DFT results

compound; system; method; remark; result
the gas-phase reaction Pt(CH3)2(cod) → Pt(cod) + C2H6; cod: 1,5-cyclooctadiene; r2SCAN+rVV10//PBE0-D3(BJ); not checked against measurements; 298 K enthalpy of reaction 202.3 kJ mol⁻¹
the gas-phase reaction TaHBr4 → TaBr3 + HBr; -; ωB97M-V//PBE0-D3(BJ); "not checked against measurements; a ground state's spin is unsure"; "molar enthalpy of reaction, Δ_rH_m, at 298 K 229.5 kJ mol⁻¹; ΔrG (298 K, 1 bar) 179 kJ mol⁻¹; ΔrG (500 K, 1 bar) 144 kJ mol⁻¹; ΔrG (700 K, 1 bar) 110 kJ mol⁻¹"
exchange reaction IrF6(g) + Zn(C2H5)2(g) → Ir(C2H5)F5(g) + Zn(C2H5)F(g); -; r2SCAN-D4//ωB97X-D3(BJ); "not checked against measurements; strong spin-orbit coupling is left out"; H(products) − H(reactants) at 298 K -128.9 kJ mol⁻¹
bimolecular oxidative-addition reaction between Ni(PF3)3(g) and SiH4(g) producing NiH(SiH3)(PF3)3(g); -; ωB97M-V//ωB97X-D3(BJ); "this method missed its lab check on transition metals' reaction enthalpies; a species has a lower, rearranged form; a species is a high-lying triplet, not what would really form"; "H(products) − H(reactants) at 298 K 175.7 kJ mol⁻¹; Gibbs free energy change for the reaction at 100 °C and 1 bar 221.4 kJ mol⁻¹; Gibbs free energy change for the reaction at 200 °C and 1 bar 233.8 kJ mol⁻¹; Gibbs free energy change for the reaction at 300 °C and 1 bar 246.0 kJ mol⁻¹; Gibbs free energy change for the reaction at 400 °C and 1 bar 258.0 kJ mol⁻¹"
the gas-phase silylation SiCl(CH3)3 + SiH4 → CH3SiCl(CH3)SiH3 + CH4; -; ωB97M-V//ωB97X-D3(BJ); not checked against measurements; "H(products) − H(reactants) at 298 K 17.4 kJ mol⁻¹; Gibbs free energy change for the reaction at 100 °C and 1 bar 12.4 kJ mol⁻¹; Gibbs free energy change for the reaction at 200 °C and 1 bar 11.4 kJ mol⁻¹; Gibbs free energy change for the reaction at 300 °C and 1 bar 10.5 kJ mol⁻¹; Gibbs free energy change for the reaction at 400 °C and 1 bar 9.6 kJ mol⁻¹"
the gas-phase reaction PH2Et → PH3 + C2H4; -; r2SCAN-D4//PBE0-D3(BJ); not checked against measurements; molar enthalpy of reaction, Δ_rH_m, at 298 K 106.5 kJ mol⁻¹
gas-phase reaction O3 → O2 + O; -; r2SCAN+rVV10//PBE0-D3(BJ); not checked against measurements; 298 K enthalpy of reaction 95.3 kJ mol⁻¹
O-atom transfer OsO4(g) + CO(g) → OsO3(g) + CO2(g); -; ωB97M-V//ωB97X-D3(BJ); this method missed its lab check on transition metals' reaction enthalpies; "H(products) − H(reactants) at 298 K -143.3 kJ mol⁻¹; Gibbs free energy change for the reaction at 100 °C and 1 bar -148.4 kJ mol⁻¹; Gibbs free energy change for the reaction at 200 °C and 1 bar -149.5 kJ mol⁻¹; Gibbs free energy change for the reaction at 300 °C and 1 bar -150.6 kJ mol⁻¹; Gibbs free energy change for the reaction at 400 °C and 1 bar -151.6 kJ mol⁻¹"
the gas-phase reaction SiBr4 + NH3 → SiBr3(NH2) + HBr; -; ωB97M(2)//PBE0-D3(BJ); -; molar enthalpy of reaction, Δ_rH_m, at 298 K 12.8 kJ mol⁻¹
gas-phase protolysis Si(CH3)3(N(CH3)2) + CH3OH → Si(CH3)3(OCH3) + HN(CH3)2; -; ωB97M-V//ωB97X-D3(BJ); -; "H(products) − H(reactants) at 298 K -50.1 kJ mol⁻¹; Gibbs free energy change for the reaction at 100 °C and 1 bar -52.4 kJ mol⁻¹; Gibbs free energy change for the reaction at 200 °C and 1 bar -53.0 kJ mol⁻¹; Gibbs free energy change for the reaction at 300 °C and 1 bar -53.5 kJ mol⁻¹; Gibbs free energy change for the reaction at 400 °C and 1 bar -53.9 kJ mol⁻¹"
gas-phase reaction WF6 + NH3 → WF5(NH2) + HF; -; r2SCAN-D4//PBE0-D3(BJ); not checked against measurements; molar enthalpy of reaction, Δ_rH_m, at 298 K 52.4 kJ mol⁻¹
gas-phase reaction Ir(Me-amd)(CO)2 + NH3 → Ir(NH2)(CO)2 + HMe-amd; Me-amd: N,N'-dimethylacetamidinato; r2SCAN-D4//PBE0-D3(BJ); not checked against measurements; molar enthalpy of reaction, Δ_rH_m, at 298 K 111.1 kJ mol⁻¹
gas-phase reaction Sc(Me-amd)3 → ScH(Me-amd)2 + CH3NC(CH3)NCH2; Me-amd: N,N'-dimethylacetamidinate; r2SCAN+rVV10//PBE0-D3(BJ); not checked against measurements; 298 K enthalpy of reaction 324.7 kJ mol⁻¹
gas-phase reaction NbCp(CO)4 → NbCp(CO)3 + CO; -; optB88-vdW//PBE0-D3(BJ); "not checked against measurements; a ground state's spin is unsure"; 298 K enthalpy of reaction 212.5 kJ mol⁻¹
the gas-phase reaction Ru(C2H5)Cp(CO) + Si(OH)2(OSiH3)2 → RuH(OSi(OH)(OSiH3)2)(C2H5)Cp(CO); "second reactant: a molecular model of a geminal silanol; surface modeled: silica"; r2SCAN-D4//ωB97X-D3(BJ); "not checked against measurements; a species has a lower, rearranged form"; H(products) − H(reactants) at 298 K 1.3 kJ mol⁻¹
reaction ZrF4(g) + SiH3N(CH3)2(g) → Zr(N(CH3)2)F3(g) + SiH3F(g) (ligand exchange); -; CCSD(T)//ωB97X-D3(BJ); not checked against measurements; H(products) − H(reactants) at 298 K 15.1 kJ mol⁻¹
gas-phase reaction SiHCl3 → SiHCl2 + Cl; -; ωB97M-V//PBE0-D3(BJ) in PySCF; not checked against measurements; 298 K enthalpy of reaction 467.3 kJ mol⁻¹
gas-phase reaction cyclo[C(O)CH2CHCHCHCHCHCH] → cyclo[C(O)CH2CHCHCHCHCCH] + H; -; optB88-vdW//PBE0-D3(BJ); "not checked against measurements; a species has a lower, rearranged form"; 298 K enthalpy of reaction 390.6 kJ mol⁻¹
gas-phase reaction Hf(NHMe)4 → HfH(NHMe)3 + HN=CH2; -; PBE0-D3(BJ); not checked against measurements; "molar enthalpy of reaction, Δ_rH_m, at 298 K 213.0 kJ mol⁻¹; entropy change of the reaction at 298 K and 1 bar 158 J/(mol K)"
gas-phase reaction RhCp(C2H4)2 + NH3 → Rh(NH2)(C2H4)2 + CpH; -; ωB97M(2)//PBE0-D3(BJ); not checked against measurements; molar enthalpy of reaction, Δ_rH_m, at 298 K 233.4 kJ mol⁻¹
gas-phase reaction Co(CH2CHCH2)(CO)3 → Co(CO)3 + CH2CHCH2; -; ωB97M-V//PBE0-D3(BJ); "not checked against measurements; unsure, as CCSD(T) disagrees"; 298 K enthalpy of reaction 208.6 kJ mol⁻¹
gas-phase reaction SiI3OCH3 → SiI2OCH3 + I; -; CCSD(T)//PBE0-D3(BJ); -; 298 K enthalpy of reaction 293.2 kJ mol⁻¹
gas-phase reaction AlCpCl2 → AlCl2 + Cp; -; r2SCAN-D4//PBE0-D3(BJ); not checked against measurements; 298 K enthalpy of reaction 319.6 kJ mol⁻¹
gas-phase reaction Ga(NEt2)3 + H2O → Ga(NEt2)2(OH) + HNEt2; -; ωB97M(2)//PBE0-D3(BJ); not checked against measurements; molar enthalpy of reaction, Δ_rH_m, at 298 K -26.4 kJ mol⁻¹